diffusion Monte Carlo on cohesion (with LDA's fixed nodes) gives Cd5OS4 in I-4m2 a DMC cohesive energy of 2.80 eV per atom.